DFT results

Task: estimate the r2SCAN-L result for Cu at the Ir position (Cu(Ir)) (next to 4 Ir and 4 Ni) in Ir5La2Ni5 (Pmmm) (site fraction 1/10) (remark: doubtful: it includes the strain energy of another functional's geometry).
Answer: substitution energy 0.58 eV

Q: What does r2SCAN+D3(BJ)-ATM+SOC give for Li at the Sc position (Li(Sc)) in Sc2C (discandium carbide) (P-3m1) (site fraction 1/18)?
A: The substitution energy is 1.52 eV.